LDA gives the (100) surface of Co2GeSi (space group P21) (18.1 Å film) (remark: doubtful: it includes the strain energy of another functional's geometry) a specific surface energy of 1.93 J/m².